DFT results

Compound & System & Method & Remark & Minimum segregation energy over all sites, relative to a substitutional site in bulk Mo (negative if bound) [eV] \\
\hline
Pt at the Σ5 (210)[001] symmetric tilt grain boundary in bcc Mo & one solute atom per 0.89 nm² & DFT (r2SCAN) & this method missed its lab check & -1.20 \\